Simulation summary

At the r2SCAN+rVV10 level, Mo_4 on α-Al2O3(0001) with 15.3 μ-OH per nm² (hydroxylated surface) (lowest heaped or upright form) shows a d_min(Mo-Mo) in the cluster of 2.14 Å, a distance to the nearest surface O atom of 2.19 Å, a Σq_Bader over the cluster atoms of 0.18 e, a sum of the Hirshfeld spin moments of the cluster atoms of 1.7 μ_B and an adhesion energy relative to the free cluster frozen in its supported geometry (positive = bound) of 2.58 eV. At the DFT (PBEsol) level, a supported Mo_3 cluster on θ-TaN(0001) terminated by a complete NH layer at the next N positions (lowest heaped or upright form) (remark: an idealized termination) shows a d_min(Mo-Mo) in the cluster of 2.30 Å, a distance to the nearest surface N atom of 2.00 Å, a Σq_Bader over the cluster atoms of 1.47 e, a sum of the Hirshfeld spin moments of the cluster atoms of 0.7 μ_B and an adhesion energy relative to the free cluster frozen in its supported geometry (positive = bound) of 6.53 eV. At the r2SCAN+rVV10 level, Mo_3 on TiN(111) with the next N plane completely substituted by NH groups (lowest heaped or upright form) (remark: an idealized termination) shows a d_min(Mo-Mo) in the cluster of 2.31 Å, a distance to the nearest surface N atom of 2.00 Å, a Σq_Bader over the cluster atoms of 1.55 e, a sum of the Hirshfeld spin moments of the cluster atoms of 0.7 μ_B and an adhesion energy relative to the free cluster frozen in its supported geometry (positive = bound) of 5.46 eV. According to r2SCAN+rVV10, Mo_5 cluster supported on a MoTe2 monolayer (lowest flat-lying form) (remark: the flat form isn't level) has a d_min(Mo-Mo) in the cluster of 2.05 Å, a distance to the nearest surface Te atom of 2.65 Å, a Σq_Bader over the cluster atoms of 0.93 e, a sum of the Hirshfeld spin moments of the cluster atoms of 0.0 μ_B and an adhesion energy relative to the free cluster frozen in its supported geometry (positive = bound) of 4.40 eV. According to r2SCAN+rVV10, Mo_3 on α-cristobalite SiO2(101) with 4.9 Cl/nm² (lowest flat-lying form) (remark: the flat form isn't level) has a d_min(Mo-Mo) in the cluster of 2.16 Å, a distance to the nearest surface O atom of 2.71 Å, a Σq_Bader over the cluster atoms of 0.22 e, a sum of the Hirshfeld spin moments of the cluster atoms of 1.8 μ_B and an adhesion energy relative to the free cluster frozen in its supported geometry (positive = bound) of 0.81 eV.